First-principles data

Formula  Space group  Case  Method  Distance from Al to N (the 4 nearest N) [Å]  Stretching force constant between Al and N (the 4 nearest N) [eV/Å²]
BN  F-43m  Al on B's site, neutral  r²SCAN  1.75  22.4